DFT results

| formula | space group | case | functional | result |
|---|---|---|---|---|
| tetragonal intermetallic RhAl₈ | I4/mmm, tetragonal | (110) surface plane, 11.9 Å film | HSEsol | computed band-gap energy 0.00 eV |
| beta-SrHN | - | (001) surface plane, 11.1 Å film | vdW-DF-cx | computed direct band gap 0.863 eV |